Computed values

## NH<sub>2</sub>,H-passivated AlN(10-10) (1 NH<sub>2</sub> per outermost Al, 1 H per outermost N), recoil ejection of H from the surface, 5.518 eV H recoil perpendicular to and away from the surface, outermost site, 1 H–N surface bond, cell area 0.93 nm², 0 K, one run
r²SCAN molecular dynamics results
H kinetic energy perpendicular to the surface at 1.77 fs: 3.54 eV
H kinetic energy perpendicular to the surface at 4.25 fs: 1.24 eV
H kinetic energy perpendicular to the surface at 9.01 fs: 0.38 eV
H kinetic energy perpendicular to the surface at 15.47 fs: 0.25 eV
H kinetic energy perpendicular to the surface at 22.55 fs: 0.23 eV